Formula & Case & Theory & Remark & Activation barrier (largest rise from a minimum to a saddle) [eV] & Transition-state energy (relative to the separated reactants) [eV] & Reverse barrier (largest rise from a minimum to a saddle) [eV] \\
\hline
α-cristobalite SiO$_{2}$(101) with 4.9 single Si-OH groups per nm² & reaction O-H* + Hf(MeCp)2Me(OMe) → O-Hf(MeCp)Me(OMe)* + MeCpH (first ligand exchange), 1.63 nm² slab cell & ωB97M-V//r2SCAN+rVV10 & r2SCAN+rVV10 missed its lab check on barriers & 1.32 & 0.08 & 0.95 \\